First-principles data

crystal & symmetry & case & functional & remark & result & lab value \\
\hline
PbGe2Si5 & Pmm2, orthorhombic & at 4 GPa & r²SCAN+rVV10 & doubtful & imaginary part of the refractive index at 589 nm 0.578 & - \\
CsMnC3N3 & Fm-3m & -2.25% uniaxial strain along [111] & DFT-r2SCAN & - & magnetization M 0.12 μ_B/atom & - \\
indium monoselenide (InSe) & I4/mmm, tetragonal & -3% biaxial strain in the (110) plane, other dimensions held & DFT-r2SCAN & - & calculated E_gap 0.00 eV & unstrained InSe (rhombohedral, R3m): band gap = 1.32 eV (indirect) \\
Hf4ZrMn5 & P4/mmm, tetragonal & spins ferromagnetic & DFT-r2SCAN & - & DOS near EF (about ±0.4 eV) 1.167 states/eV per atom; degree of spin polarisation around EF -34.85 %; largest local magnetic moment (spin contribution) 1.557 Bohr magnetons & - \\